Calculated properties

Within r2SCAN+rVV10, the reaction SiMe2(NMe2)2 → C6H17N2Si* + H* (by C-H scission, with the H going to the surface's N; SiMe2(NMe2)2 = bis(dimethylamino)dimethylsilane) on clean TiN(100) surface (1.16 nm² supercell) is found to have a H–N bond length of the newly formed bond in the product of 1.04 Å.
The reaction Hacac → acac* + H* (by O-H scission, opening one of the surface's Si-N bonds; Hacac = acetylacetone (enol)) on a-Si$_3$N$_4$ with 4.3 NH$_2$/nm² and 4.3 NH/nm² (1.16 nm² supercell) was studied in r2SCAN+rVV10 (remark: its edge-sharing tetrahedra may be unusually reactive; one patch of a glass that a learned potential made; the slab has a lower form), where its H–N bond length of the newly formed bond in the product equals 1.01 Å and its O–Si bond length of the newly formed bond in the product equals 1.71 Å.
The reaction NH2* + aniline → NHPh* + NH3 on AlN(0001) with θ(NH$_2$) = 0.75 and θ(NH$_3$) = 0.25 per top-layer Al atom (1.00 nm² supercell) was studied in r2SCAN+rVV10 (remark: the polar slab has an unscreened field), where its H–N bond length of the newly formed bond in the product equals 1.02 Å and its Al–N bond length of the newly formed bond in the product equals 1.91 Å.
Within r2SCAN+rVV10, the reaction O-H* + Mo(NtBu)2(NMe2)2 → O-Mo(NtBu)(NHtBu)(NMe2)2* (Mo(NtBu)2(NMe2)2 = bis(tert-butylimido)bis(dimethylamido)molybdenum) on m-ZrO$_2$($\bar{1}$11) hydroxylated with 4.5 bridging OH nm⁻² (1.33 nm² supercell) (remark: the product is barely a minimum) is found to have a H–N bond length of the newly formed bond in the product of 1.10 Å and a Mo–O bond length of the newly formed bond in the product of 2.19 Å.
The reaction O-Mo(NtBu)2(NMe2)* + H2O → O-Mo(NtBu)(NHtBu)(NMe2)(OH)* (addition across a double bond; following O-H* + Mo(NtBu)2(NMe2)2 → O-Mo(NtBu)2(NMe2)* + HNMe2; the grafted Mo is bonded to one O of the surface) on α-cristobalite SiO$_2$(101) terminated by 4.9 non-geminal single silanol groups per nm² (1.63 nm² surface cell) was studied in r2SCAN+rVV10, where its length of the newly formed H-N bond in the product equals 1.01 Å and its length of the newly formed Mo-O bond in the product equals 2.00 Å.